First-principles data

| crystal | system | theory | remark | reaction enthalpy at 298 K [eV] |
|---|---|---|---|---|
| deposition reaction RhH(PF<sub>3</sub>)<sub>4</sub> + 2 O<sub>2</sub> → Rh + 4 POF<sub>3</sub> + 1/2 H<sub>2</sub> (solid Rh, all other species gaseous) | - | CCSD(T) with measured sublimation enthalpies | - | -10.64 |
| reaction NiCp(NO)(g) + 2 SiH3N(CH3)2(g) → NiSi2(s) + 2 CH3NCH2(g) + 2 C2H2(g) + CO(g) + 9/2 H2(g) + 1/2 N2(g) | - | ωB97M-V with measured sublimation enthalpies and rev-vdW-DF2's formation energy of the solid | this method missed its lab check | 2.43 |
| MoSi<sub>2</sub>(s) formation via MoBr<sub>4</sub>(g) + 8 SiH<sub>2</sub>Cl<sub>2</sub>(g) → MoSi<sub>2</sub>(s) + 4 SiCl<sub>4</sub>(g) + 2 SiBr<sub>2</sub>(g) + 8 H<sub>2</sub>(g) | - | CCSD(T) with measured sublimation enthalpies and rev-vdW-DF2's formation energy of the solid | - | -2.17 |
| reaction Co(Me-amd)2(g) + Al(CH3)3(g) → CoAl(s) + 2 CH3CN(g) + 5/2 C2H4(g) + 2 HCN(g) + 9/2 H2(g) | Me-amd: N,N'-dimethylacetamidinate | ωB97M-V with measured sublimation enthalpies and rev-vdW-DF2's formation energy of the solid | this method missed its lab check | 4.05 |
| the reaction Ir(MeCp)(chd)(g) + 24 H2O(g) → Ir(s) + 12 CO2(g) + 63/2 H2(g) | chd: 1,3-cyclohexadiene | ωB97M(2) with measured sublimation enthalpies | the same calculation in ωB97M-V missed its lab check | 9.55 |
| RuO<sub>4</sub>(g) + 4 SiH<sub>4</sub>(g) → Ru(s) + 4 SiH<sub>3</sub>OH(g) | - | CCSD(T) with measured sublimation enthalpies | - | -10.84 |
| reaction MoOCl4(g) + 2 H2(g) → Mo(s) + 1/2 O2(g) + 4 HCl(g) | - | ωB97M-V with measured sublimation enthalpies | this method missed its lab check | 1.20 |
| reaction Rh(acac)(CO)2(g) + 2 Al(CH3)2Cl(g) → RhAl(s) + Al(CH3)Cl2(g) + CH3CCC(CH3)O(g) + C2H2(g) + 3 CO(g) + 4 H2(g) | acac: acetylacetonate | CCSD(T) with measured sublimation enthalpies and rev-vdW-DF2's formation energy of the solid | - | 4.55 |
| TiSi<sub>2</sub>(s) formation via TiBr<sub>4</sub>(g) + 4 SiH<sub>3</sub>N(CH<sub>3</sub>)<sub>2</sub>(g) → TiSi<sub>2</sub>(s) + 4 CH<sub>3</sub>NCH<sub>2</sub>(g) + 2 SiBr<sub>2</sub>(g) + 8 H<sub>2</sub>(g) | - | ωB97M-V with measured sublimation enthalpies and rev-vdW-DF2's formation energy of the solid | this method missed its lab check | 7.14 |
| reaction TaCl5(g) + 9/2 SiH3N(CH3)2(g) → TaSi2(s) + 9/2 CH3NCH2(g) + 5/2 SiCl2(g) + 9 H2(g) | - | ωB97M-V with measured sublimation enthalpies and rev-vdW-DF2's formation energy of the solid | this method missed its lab check | 7.55 |
| reaction WBr5(g) + 2 SiH3N(CH3)2(g) → WSi2(s) + 2 HN(CH3)2(g) + 5/2 Br2(g) + 2 H2(g) | - | ωB97M(2) with measured sublimation enthalpies and rev-vdW-DF2's formation energy of the solid | the same calculation in ωB97M-V missed its lab check | 2.79 |
| reaction 2 [AlI3]2(g) + 1/2 [ScI3]2(g) + 6 H2(g) → Al3Sc(s) + AlI3(g) + 12 HI(g) | - | ωB97M(2) with measured sublimation enthalpies and rev-vdW-DF2's formation energy of the solid | the same calculation in ωB97M-V missed its lab check | 13.81 |
| reaction Co(acac)3(g) + Si2H6(g) → CoSi2(s) + 2 CH3CCH(g) + 3 CH2CO(g) + 3 CO(g) + 13/2 H2(g) | acac: acetylacetonate | ωB97M(2) with measured sublimation enthalpies and rev-vdW-DF2's formation energy of the solid | the same calculation in ωB97M-V missed its lab check | 9.69 |
| reaction 3 Ir(C2H4)2Cp(g) + 5 SiH3CH3(g) → Ir3Si5(s) + 3 CpH(g) + 17/2 C2H4(g) + 17/2 H2(g) | - | CCSD(T) with measured sublimation enthalpies and rev-vdW-DF2's formation energy of the solid | - | -1.12 |
| the reaction TaCp(CO)4(g) + 9/2 [Al(CH3)2Cl]2(g) + 5 H2(g) → Al3Ta(s) + 6 Al(CH3)3(g) + CpH(g) + 4 CO(g) + 9 HCl(g) | - | CCSD(T) with measured sublimation enthalpies and rev-vdW-DF2's formation energy of the solid | - | 18.05 |
| the reaction 2 Ni(acac)2(g) + 7 Al(CH3)3(g) + 4 H2(g) → Ni2Al3(s) + 4 AlH2(acac)(g) + 21 CH3(g) | acac: acetylacetonate | CCSD(T) with measured sublimation enthalpies and rev-vdW-DF2's formation energy of the solid | - | 27.04 |